| formula | method | remark | E_c − E_F at the interface [eV] | E_F − E_v at the interface [eV] | experimental value |
|---|---|---|---|---|---|
| Ir–6H-SiC(0001̄) interface | r2SCAN with HSE06 band edges | this method failed its lab check | 0.78 | 2.13 | Ir on SiC (4H): Schottky barrier for electrons 1.46 eV (298 K, as-deposited contact, zero-bias apparent barrier, I-V) |